DFT results

We ran DFT-PBEsol on monoclinic indium gallium aluminum arsenide (In3GaAl2As6) (Cm, no. 8) (+1.2% (001) biaxial strain) and found that its hole effective mass (harmonic mean over directions) is 0.082 mₑ, its median photon energy of the optical transitions is 3.332 eV, its strain energy is 2.252 meV per atom and its mean in-plane stress (negative in compression) is 1.258 GPa. When ThZrTiO6 (Cm) (+1.6% uniaxial strain along [100]) is calculated with DFT (r2SCAN), the hole effective mass (harmonic mean over directions) is 1.539 mₑ, the strain energy is 1.784 meV per atom and the σ_uniaxial (tensile > 0) is 2.583 GPa. We ran DFT-PBEsol on rhombohedral calcium aluminum zirconium oxide (CaAl2ZrO6) (R3, no. 146) and found that its hole effective mass (harmonic mean over directions) is 1.787 mₑ. We ran OFR2 on PbGe4O9 (C2) (+2.4% uniaxial strain along [100]) (remark: doubtful) and found that its hole effective mass (harmonic mean over directions) is 2.881 mₑ. When α-oxygen ((100) in-plane biaxial strain of -4.5%, no out-of-plane cell relaxation) is calculated with DFT (LDA) (remark: doubtful: the cells may differ in a second way, such as a distortion that only some of them made, so their differences needn't come from the stated change), the hole effective mass (harmonic mean over directions) is 3.227 mₑ, the strain energy is 8.244 meV per atom and the mean in-plane stress (negative in compression) is -1.445 GPa. We ran DFT-PBEsol on orthorhombic silicon dioxide (Pnma, no. 62) (remark: doubtful) and found that its hole effective mass (harmonic mean over directions) is 2.925 mₑ. When trigonal aluminum tungsten oxide (Al2WO6) (P-31m, no. 162) is calculated with DFT (r2SCAN), the hole effective mass (harmonic mean over directions) is 0.823 mₑ. We ran DFT (r2SCAN) on orthorhombic barium strontium calcium sulfide (Ba2SrCaS4) (Imma, no. 74) and found that its hole effective mass (harmonic mean over directions) is 0.585 mₑ and its ΔE vs. P2/m order is 0.133 meV per atom. When triclinic Al2O11Si3Sn (P1, no. 1) is calculated with rev-vdW-DF2, the hole effective mass (harmonic mean over directions) is 3.741 mₑ. When tetragonal GePb4Se5 (I4, no. 79) is calculated with DFT (LDA), the hole effective mass (harmonic mean over directions) is 0.355 mₑ. When monoclinic lanthanum yttrium gold oxide (La2YAu3O6) (C2/m, no. 12) is calculated with DFT-PBEsol, the hole effective mass (harmonic mean over directions) is 1.334 mₑ. When monoclinic Mg2O12Pd2SeTe (C2, no. 5) is calculated with r2SCAN+rVV10, the hole effective mass (harmonic mean over directions) is 2.486 mₑ. We ran DFT (r2SCAN) on BaTeP2O8 (C2/m) and found that its hole effective mass (harmonic mean over directions) is 3.130 mₑ. We ran rev-vdW-DF2 on AlBN2 (Pmm2) (at 6 GPa) and found that its hole effective mass (harmonic mean over directions) is 1.196 mₑ. When Cd2Zn4S5Te (P3) (-3% biaxial strain in the (0001) plane) is calculated with DFT-PBEsol, the hole effective mass (harmonic mean over directions) is 0.347 mₑ, the strain energy is 17.19 meV per atom and the mean in-plane stress (negative in compression) is -3.983 GPa. We ran HSE06+D3 on C8H12S4 (P-1) (at 4.5 GPa) (remark: doubtful) and found that its hole effective mass (harmonic mean over directions) is 2.292 mₑ. When monoclinic Ge6SSe4Te (Cm, no. 8) is calculated with GLLB-SC, the hole effective mass (harmonic mean over directions) is 0.202 mₑ. We ran DFT (r2SCAN) on monoclinic zinc tungstate (+1% (010) biaxial strain) (remark: doubtful) and found that its hole effective mass (harmonic mean over directions) is 1.598 mₑ. When triclinic niobium(V) oxide (P-1, no. 2) (at 4 GPa) is calculated with r2SCAN+rVV10, the hole effective mass (harmonic mean over directions) is 2.085 mₑ. When triclinic C6H8Al2O4 (P-1, no. 2) is calculated with TM (remark: doubtful), the hole effective mass (harmonic mean over directions) is 1.275 mₑ. We ran DFT (r2SCAN) on rhombohedral Ge7S5SeTe (R3m, no. 160) and found that its hole effective mass (harmonic mean over directions) is 0.538 mₑ. We ran DFT (LDA) on trigonal scandium gallium fluoride (Sc2GaF9) (P-3m1, no. 164) (remark: doubtful) and found that its hole effective mass (harmonic mean over directions) is 3.013 mₑ. When C2H2Cl4 (P21/c) is calculated with r2SCAN+rVV10 (remark: doubtful), the hole effective mass (harmonic mean over directions) is 2.782 mₑ. When LiO (Cmce) is calculated with DFT-PBEsol, the hole effective mass (harmonic mean over directions) is 1.878 mₑ.